Simulation summary

- PbEr2Se4 (Pnma): r²SCAN+rVV10 shifted to the HSE06 gap zero-frequency electronic refractive index 2.82, high-frequency relative permittivity 7.95, real part of the complex refractive index at 589 nm 3.10, birefringence in the long-wavelength limit 0.027, optical birefringence at 589 nm 0.023, direct absorption onset at α = 1 μm⁻¹ 3.04 eV
- tetragonal ordered Sr0.5Ca0.5TcO4 (#82): r²SCAN shifted to the HSE06 gap zero-frequency electronic refractive index 2.13, high-frequency relative permittivity 4.52, real part of the complex refractive index at 589 nm 2.33, birefringence in the long-wavelength limit 0.079, optical birefringence at 589 nm 0.030, direct absorption onset at α = 1 μm⁻¹ 1.89 eV
- K2ReI2Br4 (C2/m): r²SCAN+rVV10 shifted to the HSE06 gap zero-frequency electronic refractive index 2.07, high-frequency relative permittivity 4.28, real part of the complex refractive index at 589 nm 2.22, birefringence in the long-wavelength limit 0.128, optical birefringence at 589 nm 0.199, direct absorption onset at α = 1 μm⁻¹ 2.79 eV
- orthorhombic RbMgIn2Cl5 (#71): r²SCAN+rVV10 shifted to the HSE06 gap zero-frequency electronic refractive index 1.89, high-frequency relative permittivity 3.58, real part of the complex refractive index at 589 nm 1.96, birefringence in the long-wavelength limit 0.068, optical birefringence at 589 nm 0.076, Abbe coefficient 19
- tetragonal Na2USiO6 (#142): r²SCAN shifted to the HSE06 gap zero-frequency electronic refractive index 1.75, high-frequency relative permittivity 3.08, real part of the complex refractive index at 589 nm 1.79, birefringence in the long-wavelength limit 0.039, optical birefringence at 589 nm 0.036, Abbe coefficient 32
- orthorhombic Ba5Sb4 (#64): r²SCAN+rVV10 shifted to the HSE06 gap zero-frequency electronic refractive index 3.09, high-frequency relative permittivity 9.57, real part of the complex refractive index at 589 nm 4.27, birefringence in the long-wavelength limit 0.039, optical birefringence at 589 nm 0.551, direct absorption onset at α = 1 μm⁻¹ 1.20 eV
- triclinic C6H18CoHgN4S5Sb2 (#2): r²SCAN+rVV10 shifted to the HSE06 gap zero-frequency electronic refractive index 2.22, high-frequency relative permittivity 4.92, real part of the complex refractive index at 589 nm 2.37, birefringence in the long-wavelength limit 0.198, optical birefringence at 589 nm 0.297, Abbe coefficient 8.3
- monoclinic ZrO2 (#12): r²SCAN shifted to the HSE06 gap zero-frequency electronic refractive index 1.93, high-frequency relative permittivity 3.73, real part of the complex refractive index at 589 nm 1.97, birefringence in the long-wavelength limit 0.071, optical birefringence at 589 nm 0.076, Abbe coefficient 39; vs measured: ZrO2 (baddeleyite, P21/c): size of the birefringence = 0.07 (single crystal, at 589 nm); ZrO2 (phase not stated): refractive index = 2.2 (at 633 nm), electronic permittivity = 4.8 (from refractive index squared)
- rhombohedral YBi3O6 (#148): r²SCAN shifted to the HSE06 gap zero-frequency electronic refractive index 2.24, high-frequency relative permittivity 5.03, real part of the complex refractive index at 589 nm 2.34, birefringence in the long-wavelength limit 0.060, optical birefringence at 589 nm 0.090, Abbe coefficient 17
- corundum-type In2O3 (R-3c): r²SCAN shifted to the HSE06 gap zero-frequency electronic refractive index 2.02, high-frequency relative permittivity 4.07, real part of the complex refractive index at 589 nm 2.08, birefringence in the long-wavelength limit 0.045, optical birefringence at 589 nm 0.046, direct absorption onset at α = 1 μm⁻¹ 3.12 eV; vs measured: In2O3 (bixbyite, Ia-3): electronic permittivity = 4.6; In2O3 (cubic, Tl2O3 type, Ia-3): refractive index = 2.08 (at 589.3 nm)
- monoclinic Cs2Cu3VF12 (#12): r²SCAN+U shifted to the HSE06 gap zero-frequency electronic refractive index 1.58, high-frequency relative permittivity 2.49, real part of the complex refractive index at 589 nm 1.61, birefringence in the long-wavelength limit 0.046, optical birefringence at 589 nm 0.050, Abbe coefficient 23
- tetragonal LaZn2PN4 (#121): r²SCAN shifted to the HSE06 gap zero-frequency electronic refractive index 2.38, high-frequency relative permittivity 5.65, real part of the complex refractive index at 589 nm 2.46, birefringence in the long-wavelength limit 0.092, optical birefringence at 589 nm 0.098, Abbe coefficient 24
- Rb3Na2Cl3F2 (I4/mmm): r²SCAN+rVV10 shifted to the HSE06 gap zero-frequency electronic refractive index 1.51, high-frequency relative permittivity 2.28, real part of the complex refractive index at 589 nm 1.52, birefringence in the long-wavelength limit 0.001, optical birefringence at 589 nm 0.001, Abbe coefficient 55
- KLiSrBr4 (P21/m): r²SCAN+rVV10 shifted to the HSE06 gap zero-frequency electronic refractive index 1.73, high-frequency relative permittivity 3.00, real part of the complex refractive index at 589 nm 1.76, birefringence in the long-wavelength limit 0.017, optical birefringence at 589 nm 0.016, Abbe coefficient 36
- Li2Mo4O13 (P-1): r²SCAN shifted to the HSE06 gap zero-frequency electronic refractive index 2.11, high-frequency relative permittivity 4.46, real part of the complex refractive index at 589 nm 2.18, birefringence in the long-wavelength limit 0.067, optical birefringence at 589 nm 0.074, Abbe coefficient 22
- orthorhombic SrZnOTe (#62): r²SCAN shifted to the HSE06 gap zero-frequency electronic refractive index 2.29, high-frequency relative permittivity 5.24, real part of the complex refractive index at 589 nm 2.43, birefringence in the long-wavelength limit 0.162, optical birefringence at 589 nm 0.206, Abbe coefficient 12
- orthorhombic NaPaOS2 (#63): r²SCAN shifted to the HSE06 gap zero-frequency electronic refractive index 2.58, high-frequency relative permittivity 6.63, real part of the complex refractive index at 589 nm 2.98, birefringence in the long-wavelength limit 0.641, optical birefringence at 589 nm 1.103, direct absorption onset at α = 1 μm⁻¹ 1.94 eV
- CsAsP2O8 (R-3): r²SCAN shifted to the HSE06 gap zero-frequency electronic refractive index 1.64, high-frequency relative permittivity 2.68, real part of the complex refractive index at 589 nm 1.65, birefringence in the long-wavelength limit 0.036, optical birefringence at 589 nm 0.041, Abbe coefficient 56
- C15H11BrN2O (P-1): r²SCAN+rVV10 shifted to the HSE06 gap zero-frequency electronic refractive index 1.86, high-frequency relative permittivity 3.47, real part of the complex refractive index at 589 nm 1.94, birefringence in the long-wavelength limit 0.500, optical birefringence at 589 nm 0.602, Abbe coefficient 14
- TmYAg2Te4 (Cmm2): r²SCAN+rVV10 shifted to the HSE06 gap zero-frequency electronic refractive index 3.07, high-frequency relative permittivity 9.42, real part of the complex refractive index at 589 nm 3.72, birefringence in the long-wavelength limit 0.093, optical birefringence at 589 nm 0.080, direct absorption onset at α = 1 μm⁻¹ 1.94 eV
- orthorhombic SrAsF5 (#57): r²SCAN shifted to the HSE06 gap zero-frequency electronic refractive index 1.57, high-frequency relative permittivity 2.48, real part of the complex refractive index at 589 nm 1.59, birefringence in the long-wavelength limit 0.058, optical birefringence at 589 nm 0.061, Abbe coefficient 53
- monoclinic Li3BiBr6 (#5): r²SCAN shifted to the HSE06 gap + SOC zero-frequency electronic refractive index 2.12, high-frequency relative permittivity 4.48, real part of the complex refractive index at 589 nm 2.25, birefringence in the long-wavelength limit 0.053, optical birefringence at 589 nm 0.064, Abbe coefficient 9.2
- trigonal BaAgIrF6 (#149): r²SCAN shifted to the HSE06 gap zero-frequency electronic refractive index 1.58, high-frequency relative permittivity 2.50, real part of the complex refractive index at 589 nm 1.60, birefringence in the long-wavelength limit 0.021, optical birefringence at 589 nm 0.024, Abbe coefficient 52
- rhombohedral Na8AmSi6O18 (#166): r²SCAN shifted to the HSE06 gap zero-frequency electronic refractive index 1.59, high-frequency relative permittivity 2.52, real part of the complex refractive index at 589 nm 1.61, birefringence in the long-wavelength limit 0.008, optical birefringence at 589 nm 0.005, Abbe coefficient 43